{"compound": "monoclinic GaInO₃", "method": "r2SCAN+rVV10", "heat of formation [eV atom⁻¹]": -2.0}
{"compound": "rhombohedral Ba₄O₁₂Ti₃Zr", "space_group": "No. 160", "method": "r2SCAN+rVV10", "heat of formation [eV atom⁻¹]": -3.5}
{"compound": "hexagonal C₂InNb₂Ta", "space_group": "No. 194", "method": "r2SCAN", "heat of formation [eV atom⁻¹]": -0.6}
{"compound": "tetragonal Al₂BaO₆Th", "space_group": "No. 123", "method": "r2SCAN", "heat of formation [eV atom⁻¹]": -3.5}